Calculated properties

Q: What does HSE06+D3(BJ) give for Se substituting for I (site 2 of 5) in CdI2 in P-3m1 (1 in 30) (remark: doubtful: it includes the strain energy of another functional's geometry)?
A: The substitution energy is 2.11 eV.

Task: estimate the PBEsol result for germanium incorporated on the aluminum sublattice (GeAl) (site 2 of 3) in Sr-Ga-Al compound SrGa2Al6 in P4/mmm (1 out of 24) (remark: doubtful).
Answer: substitution energy 0.31 eV

Q: What does HSE06 give for antimony incorporated on the germanium sublattice (SbGe) (site 2 of 3) in Ge5Te6 in C2/m (1 out of 15) (remark: doubtful: it includes the strain energy of another functional's geometry)?
A: The substitution energy is -0.24 eV.

Q: What does r2SCAN give for indium incorporated on the gallium sublattice (InGa) (8-fold site) in Mg-Co-Ga compound MgCo4Ga3 in R-3m (1 out of 12) (remark: doubtful: two programs disagree under PBEsol)?
A: The substitution energy is 1.29 eV.